Crystal & Case & Method & Remark & Log10 of the rate of crossing the barrier in s⁻¹ (from the gas at 1 Torr, per free site, 25 °C) & Log10 of the rate of crossing the barrier in s⁻¹ (from the gas at 1 Torr, per free site, 250 °C) & Log10 of the rate of crossing the barrier in s⁻¹ (from the gas at 1 Torr, per free site, 600 °C) & Log10 of the rate constant of crossing the barrier in s⁻¹ (from the adsorbed state, 25 °C) & Log10 of the rate constant of crossing the barrier in s⁻¹ (from the adsorbed state, 250 °C) & Log10 of the rate constant of crossing the barrier in s⁻¹ (from the adsorbed state, 600 °C) \\
\hline
(110)-oriented germanium in which every top surface atom carries one F atom & etch step (*Ge)(*GeF)GeF2 + HF(g) → (*Ge)GeF3 + *GeHF (HF breaking the Ge-Ge chain bond; once the site has reacted with 1 F2), simulation cell of 1.36 nm² & transition-state theory on HSE06-D3(BJ)//r2SCAN+rVV10 & r2SCAN+rVV10 missed its lab check on barriers & -17.6 & -8.6 & -3.8 & -12.7 & -1.7 & 4.2 \\